Calculated properties

Compound	Space group	System	Theory	Result
CdZnSSe	P3m1	-1% biaxial strain in the (0001) plane	GGA-PBEsol	strain energy Es 1.508 meV atom⁻¹; mean in-plane normal stress in the tension-positive convention -1.025 GPa
wurtzite GaP	P63mc	+2% biaxial strain in the (10-10) plane	LDA	strain energy Es 9.164 meV atom⁻¹; mean in-plane normal stress in the tension-positive convention 3.643 GPa
Al4P3As	Amm2, no. 38	-3.6% biaxial strain in the (001) plane	PET-OMat-S (machine-learned potential)	strain energy Es 22.41 meV atom⁻¹; mean in-plane normal stress in the tension-positive convention -4.830 GPa
Pb2SnS2Se	Imm2, no. 44	-2% uniaxial strain along [100]	LDA	strain energy Es 2.238 meV atom⁻¹; uniaxial normal stress (compression negative) -1.433 GPa